formula & space group & system & theory & result \\
\hline
Pd8Zn & I4/mmm & - & DFT (r2SCAN) & cell volume per atom 14.7 Å³ per atom \\
orthorhombic AuPdRhZr & Pmmm, no. 47 & uniaxial strain ε = -1.6% along [010] & PET-MAD-S 1.6 (machine-learned potential) & cell volume per atom 16.3 Å³ per atom \\
BaZrAsPO8 & Cm & -2.4% biaxial strain in the (001) plane, other dimensions held & DSH & calculated bandgap energy 8.28 eV \\
trigonal SbGa$_{3}$P$_{4}$ & P3m1, no. 156 & - & DFT (r2SCAN) & min. optical phonon freq. at Γ (imag. as negative) -28.10 1/cm \\